Simulation summary

LiDyS$_{2}$ (lithium dysprosium sulfide) (space group P6$_{3}$mc) by r2SCAN meta-GGA -> ΔH$_{f}$ -2.10 eV per atom
Ge$_{3}$Te$_{2}$Se (space group Cm) by r2SCAN+D4 -> ΔH$_{f}$ -0.09 eV per atom
Ag$_{2}$MoS$_{4}$ (silver molybdenum sulfide) (space group I$\bar{4}$2m) by DFT (PBE) -> ΔH$_{f}$ -0.32 eV per atom
Sc-Mg-Pt-Cd compound Sc$_{5}$Mg$_{3}$Pt$_{2}$Cd$_{2}$ (space group F$\bar{4}$3m) by r2SCAN meta-GGA -> ΔH$_{f}$ -0.62 eV per atom
Ba2Lu2O5 (space group Ima2) by HSE06 hybrid DFT -> ΔH$_{f}$ -3.17 eV per atom
MgMnPt (space group Pnma) by r2SCAN meta-GGA -> ΔH$_{f}$ -0.60 eV per atom
Eu2Cr5O10 (space group P-1) by r2SCAN+U -> ΔH$_{f}$ -2.64 eV per atom
Tl$_{2}$BrCl (space group R$\bar{3}$m) by r2SCAN meta-GGA -> ΔH$_{f}$ -1.07 eV per atom
SrMnF$_{4}$ (strontium manganese fluoride) (space group Cmc2$_{1}$) by DFT (PBE) -> ΔH$_{f}$ -3.09 eV per atom
Be$_{4}$Si$_{2}$O$_{7}$Cl$_{2}$ (space group Cmc2$_{1}$) by HSE06 hybrid DFT -> ΔH$_{f}$ -2.63 eV per atom
Fe2VO4 (space group Fd-3m) by r2SCAN meta-GGA -> ΔH$_{f}$ -1.91 eV per atom
harmunite (calcium ferrite) by r2SCAN meta-GGA -> ΔH$_{f}$ -2.14 eV per atom [measured: formation enthalpy = -1476.5 kJ/mol (298 K)]